{"compound": "GaAl2As3", "space_group": "C2221", "method": "PET-OMat-S (machine-learned potential)", "bulk modulus K [GPa]": 64}
{"compound": "TaRuFeZn", "space_group": "F-43m", "method": "SevenNet-l3i5 (machine-learned potential)", "bulk modulus K [GPa]": 230}
{"compound": "ordered Cs0.5Rb1.5KTlTe2", "space_group": "Pm", "method": "PET-OMat-S (machine-learned potential)", "bulk modulus K [GPa]": 10}
{"compound": "ordered Al0.25Ga0.75N", "space_group": "P-43m", "method": "r2SCAN", "bulk modulus K [GPa]": 198}
{"compound": "Sr2Au3Ge", "space_group": "R-3m", "method": "r2SCAN", "bulk modulus K [GPa]": 71}
{"compound": "HgCd2S2Se", "space_group": "Imm2", "method": "PBEsol", "bulk modulus K [GPa]": 58}
{"compound": "Sn2GeS2Se4", "space_group": "P3m1", "method": "optB88-vdW", "bulk modulus K [GPa]": 34}
{"compound": "La2Co2NiPtAs4", "space_group": "C222", "method": "r2SCAN", "remark": "doubtful", "bulk modulus K [GPa]": 103}